First-principles data

With r²SCAN+SOC, we obtain for AlPd2 (space group #139) a DOS near EF (about ±0.2 eV) of 0.348 states/eV per atom and a Fermi-surface average of vF of 7.409 10⁵ m/s.
With r²SCAN, we obtain for CuAl (space group #38) a DOS near EF (about ±0.2 eV) of 0.260 states/eV per atom.
With TASK, we obtain for Sr3Al2As4 (space group #15) (+0.75% biaxial strain parallel to (100)) a calculated E_gap of 2.30 eV.
With rVV10, we obtain for Pb2CdI6 (space group P-31m) (at 3 GPa) (remark: without LO-TO splitting) a maximum zone-center phonon frequency (no LO-TO splitting) of 127 1/cm.
With AM05, we obtain for CoNi2Ga3 (space group #123) (P = 6 GPa) a DOS near EF (about ±0.2 eV) of 0.538 states/eV per atom.
Calculations on Mn4Pd4BiSb3 (space group #215) with PBEsol+DMFT yield a highest long-lived on-site d-electron moment in the paramagnetic (PM) phase of 3.995 Bohr magnetons and a largest instantaneous d-shell magnetic moment of 4.080 Bohr magnetons.
With r²SCAN+SOC, we obtain for BaSrCuO2Se (space group #139) a DOS near EF (about ±0.4 eV) of 0.308 states/eV per atom.
Calculations on BaMgS2 (space group #62) with GGA-PBEsol yield an average electronic part of the relative permittivity of 5.005, an isotropic average of the lattice thermal conductivity tensor at 300 K of 2.394 W m-1 K-1, a directionally averaged lattice thermal conductivity at 300 K without isotope scattering of 2.420 W m-1 K-1 and a directionally averaged long-wavelength refractive index of 2.237.